Computed values

Formula & Space group & Functional & Remark & La2Zr2O7–Y2Zr2O7 mixing energy (Fd-3m endmembers as reference) [meV atom⁻¹] \\
\hline
lanthanum yttrium zirconium oxide (LaYZr2O7) & Imma, no. 74 & GGA-PBE & doubtful: the cell and its end members may not have kept one structure & 3.308 \\